[r2SCAN+U] FeTaO₄ [C2/m]: effective mass of electrons = 9.30 m_0
[r2SCAN+rVV10] Rb₃Pa₂UAs₆ [C2/m]: effective mass of electrons = 16.00 m_0
[r2SCAN+rVV10] TlSnCl₃ [Cmcm]: effective mass of electrons = 0.50 m_0
[DFT (r2SCAN)] La₂IrO₆ [P2₁/c]: effective mass of electrons = 3.60 m_0
[DFT (r2SCAN)] ordered Ba₀.₅Sr₀.₅Hf₀.₅Zr₀.₅O₃ [F4̄3m]: effective mass of electrons = 0.54 m_0
[r2SCAN+rVV10] Na₃Tl₃CaBr₈ [R3̄m]: effective mass of electrons = 0.57 m_0
[r2SCAN+U] TiTaV₂O₆ [P1]: effective mass of electrons = 4.00 m_0
[DFT (r2SCAN)] Ba₃Si₆O₁₂N₂ [P3̄]: effective mass of electrons = 0.53 m_0